First-principles data

DD-RSH-CAM predicts that an Ag-for-Zn substitution in wurtzite zinc selenide in P6₃mc (substituted fraction x = 1/18) (remark: doubtful) has a total spin moment per cell of 1 Bohr magnetons. DFT-PBEsol predicts that the neutral Cu interstitial in F₆NiPt in R3̄ (32 atoms/cell) has a total spin moment per cell of 7 Bohr magnetons and a largest local magnetic moment (spin contribution) of 1.565 Bohr magnetons.